Computed values

yttrium metaborate in Ibam, No. 72, small hole polaron
functional: r²SCAN
trapping energy: 0.52 eV
energy level above the valence band maximum: 1.69 eV
lattice distortion energy: 1.17 eV

TiGeO4 in P21/c, self-trapped electron
functional: r²SCAN
trapping energy: 0.13 eV
trap level below the conduction band edge: 0.76 eV
lattice distortion energy: 0.63 eV
hopping energy barrier E_hop: 0.10 eV

ordered Ga₀.₈₇₅Al₀.₁₂₅As in F4̄3m, No. 216, small electron polaron
functional: r²SCAN
remark: no self-trapped carrier was found
trapping energy: 0.00 eV

BiCa₂SrN in P4/mmm, No. 123, small electron polaron
functional: r2SCAN+rVV10
remark: no self-trapped carrier was found
trapping energy: 0.00 eV